Within N12, tetragonal LaRh<sub>2</sub>Si<sub>2</sub> (space group #139) is found to have a density of states within about 0.2 eV of the Fermi energy of 0.562 states/eV per atom.